Simulation summary

| compound | symmetry | case | functional | result |
|---|---|---|---|---|
| Al2PSb | P-4m2 | [110], [001] shear strain component = +3.6% | PBE+D3(BJ) | energy relative to the unstrained cell 4.552 meV/atom; shear stress 1.670 GPa |
| Cu2GaInO4 | P-3m1 | - | PBE+U | mean electron mass 0.40 electron masses |
| HgCdSe2 | P3m1 | under 2 GPa | rev-vdW-DF2 | lowest optical phonon at the zone centre (negative if imaginary) 18.66 cm⁻¹ |
| Sc2InGaO6 | Cm | - | DFT (PBEsol) | volume 12.6 Å³ per atom |